Simulation summary

formula, symmetry, system, theory, remark, surface energy γ [J/m²]
Ni6BSn2(111) slab, Fm-3m, 8.7 Å thin film, HSE06 hybrid DFT, doubtful: it includes the strain energy of another functional's geometry, 1.41
MgBaO2(100) slab, P4/nmm, 11.8 Å thin film, rigid-ion Morse (force field), -, 1.05
Sc2AsSe(11-20) slab, R-3m, 3.8 Å thin film, DFT (PBEsol), -, 1.12
L10 RhV(101) slab, -, 10.8 Å thin film, HSE06 hybrid DFT, doubtful: it includes the strain energy of another functional's geometry, 2.26
ZrPt7Si2, I4/mmm, "(100) surface, 4.0 Å film", HSE06 hybrid DFT, doubtful: it includes the strain energy of another functional's geometry, 2.06
ordered RbCl0.2I0.8(100) slab, Immm, 10.0 Å thin film, r2SCAN meta-GGA, -, 0.19
Zn2OS, I-42d, "(110) surface, 3.5 Å film", r²SCAN+rVV10, -, 0.63
Ni5Pt2Fe2(001) slab, C2/m, 18.7 Å thin film, r2SCAN meta-GGA, -, 1.71
ordered Ba0.75Sr0.25(11-20) slab, P-6m2, 4.3 Å thin film, PET-OMAD-S (machine-learned potential), -, 0.30
HfPdSb, Pnma, "(010) surface, 10.9 Å film", PET-MAD-S 1.6 (machine-learned potential), -, 1.17
GaV3C(110) slab, Cmcm, 5.7 Å thin film, HSE12, doubtful: it includes the strain energy of another functional's geometry, 2.99
CuSbSe(010) slab, Pnma, 6.1 Å thin film, DFT (PBEsol), -, 0.34